Relaxed structures from a DFT study of Ar on W's site at the 1/2⟨111⟩ edge dislocation in W (Im-3m)

They can include metastable forms and reference structures, such as a clean host or a free molecule. Learned potentials proposed many of the starting structures, and made any amorphous part.

The defect in the dipole's cell (ArW608), relaxed in PBEsol with the first 421 atoms held:
609
Lattice="39.8148 0 0 0.4843 31.2347 -2.5757 0 0 7.7272" pbc="T T T"
W 19.298 15.622 -1.289
W 0.711 15.689 -1.291
W 3.355 15.82 -1.294
W 16.659 15.759 -1.286
W 6.01 15.929 -1.294
W 14.012 15.882 -1.284
W 8.679 15.984 -1.291
W 11.351 15.967 -1.287
W 0.592 20.234 -1.29
W 3.272 20.339 -1.292
W 16.762 20.297 -1.286
W 5.967 20.417 -1.292
W 11.377 20.444 -1.288
W 14.076 20.389 -1.286
W 8.672 20.455 -1.29
W 0.388 24.712 -1.285
W 3.152 24.807 -1.289
W 16.925 24.777 -1.291
W 5.909 24.88 -1.291
W 8.663 24.918 -1.29
W 11.415 24.911 -1.289
W 14.168 24.861 -1.289
W 40.011 29.091 -1.287
W 3.028 29.21 -1.289
W 17.08 29.177 -1.29
W 5.849 29.31 -1.29
W 14.257 29.289 -1.29
W 8.653 29.368 -1.291
W 11.45 29.361 -1.29
W 5.374 9.097 -0.057
W 7.901 9.272 -0.063
W 0.574 0.068 -0.001
W 17.627 0.074 -0.002
W 3.426 0.197 -0.001
W 14.772 0.211 -0.003
W 6.273 0.311 -0.003
W 11.928 0.324 0
W 9.102 0.365 -0.002
W 26.237 4.12 -0.001
W 29.012 4.095 0
W 31.789 4.123 0.001
W 23.455 4.192 0
W 34.573 4.195 0
W 20.657 4.295 0.002
W 37.372 4.295 -0.003
W 0.37 4.408 -0.006
W 17.84 4.415 0.005
W 3.21 4.536 -0.01
W 14.991 4.553 0.006
W 6.105 4.687 -0.01
W 12.079 4.715 -0.001
W 9.093 4.819 0
W 23.569 8.638 -0.002
W 26.292 8.576 -0.002
W 29.019 8.553 -0.001
W 31.748 8.574 0.001
W 34.474 8.634 0.002
W 20.855 8.729 0.001
W 37.193 8.722 -0.002
W 18.154 8.838 0.008
W 39.901 8.827 -0.008
W 2.76 8.949 -0.023
W 15.489 8.968 0.026
W 10.375 9.293 0.041
W 34.39 13.124 0.003
W 37.052 13.234 0.002
W 21.007 13.252 -0.003
W 18.364 13.384 -0.001
W 39.701 13.363 0
W 2.523 13.502 -0.004
W 15.731 13.528 0.002
W 5.157 13.643 -0.005
W 7.801 13.742 -0.004
W 13.098 13.666 0.002
W 10.452 13.753 0
W 39.592 17.923 -0.003
W 2.43 18.047 -0.005
W 5.097 18.148 -0.005
W 15.82 18.071 0.002
W 7.779 18.21 -0.003
W 10.468 18.217 0
W 13.151 18.166 0.002
W 39.41 22.452 0.003
W 2.308 22.552 -0.002
W 5.031 22.632 -0.004
W 15.933 22.578 -0.001
W 7.758 22.681 -0.003
W 10.486 22.687 -0.001
W 13.212 22.651 0
W 39.164 26.873 0.003
W 2.158 26.983 0
W 16.072 27.02 -0.002
W 4.952 27.076 -0.002
W 7.733 27.134 -0.003
W 10.508 27.145 -0.002
W 13.285 27.104 -0.001
W 36.119 31.087 -0.002
W 38.972 31.217 -0.001
W 12.895 9.13 0.063
W 7.845 6.914 1.249
W 22.458 2.027 1.288
W 33.685 1.962 1.288
W 36.509 2.071 1.286
W 19.623 2.152 1.289
W 39.346 2.193 1.285
W 2.385 2.325 1.284
W 16.77 2.29 1.288
W 13.895 2.44 1.286
W 5.261 2.468 1.286
W 8.141 2.579 1.282
W 11.014 2.568 1.288
W 28.098 6.325 1.287
W 30.85 6.332 1.288
W 22.591 6.436 1.289
W 25.346 6.362 1.287
W 33.605 6.383 1.288
W 19.829 6.534 1.292
W 36.365 6.465 1.286
W 17.058 6.646 1.3
W 39.13 6.564 1.281
W 2.091 6.674 1.271
W 4.908 6.789 1.259
W 14.248 6.765 1.31
W 11.331 6.902 1.325
W 25.418 10.831 1.284
W 28.12 10.79 1.286
W 30.826 10.796 1.288
W 33.528 10.847 1.29
W 22.728 10.913 1.284
W 36.219 10.936 1.29
W 20.054 11.022 1.287
W 38.894 11.047 1.287
W 17.401 11.149 1.293
W 1.731 11.175 1.279
W 4.355 11.326 1.27
W 14.775 11.3 1.302
W 6.958 11.479 1.267
W 9.565 11.543 1.288
W 12.173 11.461 1.306
W 38.766 15.598 1.287
W 1.592 15.734 1.284
W 17.539 15.714 1.289
W 14.896 15.844 1.292
W 4.239 15.86 1.281
W 12.24 15.945 1.29
W 6.899 15.955 1.283
W 9.57 15.986 1.287
W 1.483 20.271 1.284
W 4.169 20.369 1.283
W 6.868 20.435 1.285
W 12.278 20.431 1.289
W 14.973 20.361 1.29
W 9.574 20.457 1.287
W 1.309 24.746 1.289
W 4.072 24.835 1.286
W 15.086 24.836 1.286
W 6.828 24.898 1.285
W 9.58 24.921 1.286
W 12.332 24.899 1.287
W 38.115 29.006 1.289
W 1.141 29.131 1.288
W 18.025 29.135 1.285
W 3.97 29.246 1.286
W 6.786 29.336 1.285
W 12.383 29.343 1.285
W 15.196 29.255 1.286
W 9.586 29.374 1.285
W 3.644 8.994 2.544
W 6.228 9.16 2.504
W 8.746 9.3 2.54
W 18.579 0.028 2.575
W 1.525 0.112 2.575
W 4.377 0.238 2.574
W 15.724 0.166 2.573
W 7.218 0.338 2.571
W 12.874 0.291 2.574
W 10.042 0.362 2.574
W 27.163 4.106 2.575
W 29.937 4.099 2.576
W 32.716 4.143 2.576
W 24.384 4.164 2.575
W 35.505 4.226 2.575
W 21.591 4.258 2.577
W 38.308 4.331 2.572
W 1.313 4.449 2.568
W 18.781 4.373 2.579
W 15.946 4.505 2.583
W 4.167 4.583 2.566
W 7.089 4.737 2.574
W 13.058 4.661 2.581
W 10.076 4.81 2.566
W 24.476 8.614 2.573
W 27.2 8.563 2.574
W 29.928 8.555 2.576
W 32.656 8.59 2.577
W 21.758 8.696 2.575
W 35.381 8.661 2.577
W 19.052 8.8 2.581
W 38.098 8.755 2.572
W 0.982 8.865 2.564
W 16.375 8.921 2.593
W 13.754 9.07 2.625
W 11.222 9.255 2.642
W 21.891 13.211 2.572
W 35.28 13.158 2.579
W 19.244 13.339 2.574
W 37.936 13.276 2.577
W 0.766 13.408 2.574
W 16.608 13.479 2.577
W 3.401 13.55 2.571
W 13.976 13.623 2.578
W 6.037 13.683 2.571
W 11.336 13.732 2.577
W 8.685 13.758 2.573
W 0.66 17.966 2.572
W 16.705 18.033 2.577
W 3.317 18.084 2.57
W 14.043 18.138 2.578
W 5.99 18.174 2.571
W 8.675 18.219 2.573
W 11.364 18.205 2.576
W 0.498 22.487 2.577
W 16.838 22.548 2.574
W 3.215 22.581 2.572
W 14.12 22.63 2.576
W 5.939 22.653 2.572
W 8.667 22.688 2.573
W 11.395 22.68 2.575
W 40.102 26.911 2.577
W 3.09 27.016 2.574
W 17.005 26.986 2.572
W 5.88 27.1 2.573
W 8.658 27.144 2.573
W 11.433 27.137 2.574
W 14.212 27.08 2.574
W 37.07 31.13 2.574
W 20.015 31.216 2.575
W 3.022 6.712 3.841
W 5.87 6.835 3.829
W 5.223 11.382 3.842
W 7.826 11.514 3.846
W 31.81 1.906 3.864
W 23.399 1.989 3.863
W 34.625 1.996 3.863
W 20.57 2.109 3.864
W 37.454 2.111 3.861
W 0.48 2.236 3.86
W 17.724 2.243 3.864
W 3.342 2.372 3.86
W 14.856 2.39 3.862
W 6.223 2.512 3.862
W 11.973 2.532 3.86
W 9.099 2.584 3.859
W 26.263 6.345 3.862
W 29.015 6.322 3.863
W 31.768 6.345 3.864
W 23.51 6.408 3.863
W 34.524 6.407 3.863
W 20.75 6.499 3.866
W 37.286 6.497 3.86
W 0.238 6.599 3.854
W 17.984 6.607 3.872
W 15.193 6.724 3.884
W 8.96 6.919 3.85
W 12.319 6.864 3.899
W 26.318 10.813 3.861
W 29.022 10.786 3.862
W 31.728 10.808 3.864
W 23.624 10.882 3.859
W 34.427 10.874 3.866
W 20.943 10.983 3.861
W 37.113 10.971 3.865
W 18.283 11.105 3.866
W 39.78 11.088 3.86
W 2.609 11.222 3.852
W 15.648 11.246 3.874
W 13.041 11.413 3.883
W 10.437 11.53 3.874
W 37.005 15.508 3.865
W 39.646 15.643 3.862
W 18.419 15.668 3.863
W 2.473 15.778 3.858
W 15.778 15.802 3.867
W 5.124 15.897 3.857
W 13.127 15.916 3.867
W 7.788 15.974 3.86
W 10.46 15.981 3.864
W 39.518 20.195 3.863
W 2.377 20.306 3.859
W 15.868 20.331 3.865
W 5.068 20.395 3.859
W 7.77 20.447 3.861
W 13.178 20.412 3.865
W 10.476 20.453 3.863
W 39.28 24.678 3.868
W 2.231 24.778 3.863
W 16.005 24.808 3.861
W 4.99 24.859 3.861
W 7.746 24.911 3.861
W 10.498 24.919 3.862
W 13.25 24.882 3.862
W 39.063 29.049 3.864
W 18.971 29.092 3.86
W 2.086 29.171 3.863
W 16.137 29.217 3.861
W 4.91 29.28 3.861
W 13.319 29.319 3.861
W 7.72 29.356 3.861
W 10.518 29.371 3.861
W 16.676 0.12 5.149
W 5.325 0.277 5.149
W 13.822 0.253 5.149
W 8.161 0.356 5.148
W 36.438 4.259 5.149
W 39.246 4.369 5.146
W 2.259 4.491 5.142
W 5.133 4.634 5.141
W 11.078 4.768 5.137
W 25.384 8.593 5.149
W 39.001 8.79 5.146
W 1.873 8.905 5.135
W 4.513 9.043 5.108
W 7.064 9.223 5.073
W 22.777 13.173 5.147
W 20.125 13.295 5.148
W 1.645 13.455 5.149
W 4.278 13.598 5.146
W 6.918 13.717 5.147
W 38.711 17.879 5.149
W 1.544 18.008 5.147
W 4.206 18.118 5.146
W 6.884 18.195 5.147
W 4.122 22.608 5.147
W 6.848 22.669 5.148
W 17.939 26.949 5.147
W 6.806 27.119 5.148
W 9.583 27.148 5.149
W 15.141 27.052 5.149
W 39.438 0.025 5.15
W 2.475 0.155 5.151
W 10.984 0.347 5.151
W 25.311 4.14 5.151
W 28.088 4.098 5.151
W 30.863 4.108 5.152
W 22.524 4.224 5.152
W 33.644 4.167 5.151
W 19.72 4.334 5.154
W 16.896 4.459 5.158
W 14.028 4.606 5.156
W 8.095 4.783 5.159
W 28.11 8.556 5.15
W 30.838 8.562 5.152
W 33.565 8.611 5.153
W 22.663 8.666 5.15
W 36.287 8.69 5.151
W 19.952 8.763 5.154
W 17.263 8.878 5.163
W 14.616 9.017 5.187
W 12.057 9.2 5.225
W 9.556 9.3 5.156
W 36.167 13.195 5.154
W 38.819 13.319 5.152
W 17.486 13.431 5.151
W 14.854 13.577 5.154
W 12.218 13.703 5.154
W 9.568 13.762 5.15
W 17.589 17.992 5.153
W 14.932 18.106 5.154
W 9.572 18.221 5.15
W 12.259 18.189 5.153
W 1.403 22.52 5.151
W 15.027 22.606 5.151
W 9.577 22.69 5.15
W 12.304 22.668 5.151
W 1.223 26.947 5.152
W 4.022 27.047 5.15
W 12.358 27.123 5.15
W 20.968 31.17 5.151
W 38.021 31.173 5.15
W 32.746 1.932 6.439
W 24.338 1.955 6.439
W 35.567 2.032 6.438
W 21.515 2.067 6.44
W 18.675 2.197 6.44
W 38.399 2.151 6.436
W 1.431 2.28 6.436
W 15.814 2.339 6.439
W 4.301 2.42 6.437
W 12.933 2.49 6.436
W 7.182 2.55 6.436
W 10.057 2.582 6.439
W 27.181 6.332 6.438
W 29.933 6.325 6.439
W 24.428 6.383 6.439
W 32.686 6.362 6.44
W 35.444 6.435 6.438
W 21.671 6.467 6.441
W 38.208 6.53 6.435
W 1.163 6.636 6.426
W 18.907 6.569 6.446
W 3.961 6.749 6.413
W 6.849 6.882 6.393
W 27.219 10.799 6.437
W 29.924 10.788 6.439
W 32.629 10.825 6.441
W 21.835 10.947 6.436
W 24.52 10.855 6.435
W 35.324 10.903 6.442
W 38.005 11.008 6.439
W 0.849 11.131 6.433
W 19.167 11.063 6.44
W 16.523 11.196 6.447
W 3.483 11.273 6.424
W 6.089 11.435 6.417
W 8.694 11.537 6.429
W 37.886 15.553 6.44
W 16.128 6.685 6.456
W 13.293 6.811 6.466
W 10.273 6.922 6.451
W 13.906 11.357 6.457
W 11.304 11.501 6.455
W 29.891 19.678 -1.308
W 27.31 19.77 -1.32
W 32.512 19.786 -1.296
W 24.711 19.897 -1.302
W 35.117 19.967 -1.292
W 22.089 20.052 -1.294
W 37.749 20.11 -1.288
W 19.435 20.181 -1.288
W 31.719 24.331 -1.251
W 25.281 24.416 -1.301
W 34.626 24.484 -1.277
W 22.463 24.556 -1.301
W 37.432 24.606 -1.28
W 19.687 24.672 -1.291
W 28.536 28.654 -1.277
W 31.405 28.676 -1.278
W 25.644 28.773 -1.271
W 34.291 28.818 -1.285
W 22.768 28.911 -1.282
W 19.915 29.048 -1.289
W 37.161 28.961 -1.286
W 28.208 24.411 -0.98
W 29.07 21.963 -0.05
W 29.022 13.021 -0.005
W 31.712 13.045 0
W 23.664 13.139 -0.006
W 26.337 13.055 -0.005
W 29.033 17.474 -0.012
W 31.681 17.509 -0.01
W 26.387 17.55 -0.018
W 34.322 17.636 -0.009
W 23.751 17.675 -0.008
W 21.116 17.816 -0.001
W 36.953 17.785 -0.004
W 18.475 17.95 0.001
W 26.56 22.045 -0.031
W 31.552 21.973 0.018
W 23.992 22.23 -0.013
W 34.091 22.184 0.011
W 36.725 22.335 0.007
W 21.342 22.364 -0.013
W 18.647 22.478 -0.001
W 30.486 26.434 0.008
W 24.535 26.65 0.003
W 33.455 26.6 0.007
W 36.333 26.747 0.003
W 21.689 26.786 -0.003
W 18.873 26.909 -0.003
W 27.611 30.903 0.006
W 30.434 30.882 0.007
W 24.765 31.002 0.006
W 33.267 30.96 0.003
W 21.914 31.128 0.002
W 27.446 26.55 0.077
W 25.275 1.929 1.29
W 28.079 1.872 1.291
W 30.875 1.885 1.29
W 25.469 15.33 1.279
W 28.133 15.262 1.28
W 30.807 15.261 1.283
W 33.474 15.339 1.287
W 22.819 15.445 1.283
W 36.125 15.462 1.288
W 20.179 15.577 1.286
W 28.169 19.704 1.257
W 30.788 19.695 1.267
W 25.563 19.831 1.271
W 33.389 19.838 1.287
W 22.956 20.001 1.28
W 35.995 20.014 1.287
W 20.32 20.14 1.287
W 38.634 20.153 1.286
W 17.655 20.259 1.29
W 26.204 24.411 1.283
W 32.733 24.377 1.284
W 23.383 24.518 1.279
W 35.573 24.527 1.299
W 20.607 24.634 1.282
W 38.358 24.642 1.292
W 17.845 24.743 1.285
W 26.596 28.749 1.319
W 29.484 28.652 1.307
W 32.363 28.723 1.291
W 23.721 28.868 1.295
W 35.251 28.867 1.288
W 20.864 29.003 1.288
W 29.436 24.354 1.387
W 29.906 21.886 2.49
W 27.404 22.006 2.466
W 27.232 13.039 2.57
W 29.919 13.022 2.572
W 24.553 13.106 2.57
W 32.606 13.064 2.576
W 27.261 17.51 2.56
W 29.911 17.482 2.569
W 32.565 17.546 2.567
W 24.629 17.627 2.567
W 35.201 17.684 2.572
W 21.994 17.768 2.573
W 37.833 17.832 2.573
W 19.357 17.907 2.577
W 32.401 22.048 2.596
W 24.867 22.173 2.551
W 34.964 22.239 2.593
W 22.234 22.323 2.569
W 19.549 22.441 2.571
W 37.618 22.376 2.579
W 28.484 26.461 2.64
W 31.502 26.491 2.568
W 25.493 26.616 2.582
W 22.634 26.743 2.576
W 34.423 26.653 2.577
W 37.283 26.792 2.579
W 19.809 26.869 2.573
W 28.554 30.883 2.585
W 31.375 30.897 2.584
W 25.713 30.965 2.585
W 34.215 31 2.576
W 22.865 31.082 2.58
W 29.035 19.703 3.836
W 26.45 19.797 3.846
W 30.929 24.27 3.833
W 27.084 24.362 3.799
W 26.213 1.903 3.867
W 29.011 1.869 3.867
W 26.356 15.298 3.854
W 29.024 15.255 3.856
W 31.696 15.282 3.857
W 23.701 15.403 3.857
W 34.359 15.376 3.863
W 21.059 15.532 3.861
W 31.647 19.744 3.856
W 23.833 19.941 3.85
W 34.247 19.907 3.866
W 21.206 20.101 3.863
W 36.87 20.065 3.864
W 18.546 20.22 3.864
W 33.699 24.442 3.88
W 24.325 24.483 3.85
W 21.531 24.592 3.86
W 36.506 24.568 3.873
W 18.765 24.708 3.86
W 30.448 28.65 3.882
W 27.563 28.691 3.887
W 24.682 28.819 3.881
W 33.33 28.767 3.867
W 36.207 28.914 3.864
W 21.816 28.957 3.867
Ar 28.432 22.668 4.989
W 28.126 13.026 5.147
W 30.815 13.03 5.149
W 25.445 13.08 5.146
W 28.144 17.49 5.137
W 30.8 17.485 5.14
W 25.504 17.58 5.14
W 33.443 17.59 5.143
W 22.873 17.72 5.147
W 36.077 17.736 5.147
W 30.672 21.866 5.131
W 25.753 22.092 5.097
W 23.155 22.277 5.136
W 20.447 22.404 5.147
W 17.748 22.513 5.15
W 20.748 26.829 5.149
W 33.499 13.091 5.152
W 20.237 17.862 5.152
W 33.197 22.136 5.174
W 35.833 22.292 5.162
W 38.509 22.414 5.155
W 29.501 26.375 5.176
W 26.487 26.544 5.176
W 32.489 26.547 5.17
W 23.587 26.698 5.156
W 35.381 26.703 5.157
W 38.224 26.834 5.155
W 26.665 30.925 5.16
W 29.494 30.872 5.159
W 32.32 30.925 5.156
W 23.816 31.041 5.158
W 35.166 31.042 5.15
W 27.146 1.884 6.443
W 29.943 1.873 6.443
W 27.246 15.28 6.429
W 29.916 15.251 6.433
W 32.586 15.306 6.435
W 24.586 15.366 6.433
W 35.242 15.418 6.439
W 21.939 15.488 6.436
